Compound; System; Functional; Length of the new O-As bond in the product [Å]; Length of the new H-As bond in the product [Å]
clean InAs(001)-β2(2×4); reaction H2O(g) → OH* + H* (dissociative adsorption) at the two atoms of one dimer (bare As and bare As), the dimer is a top one, 2.96 nm² cell; r2SCAN+rVV10; 1.82; 1.51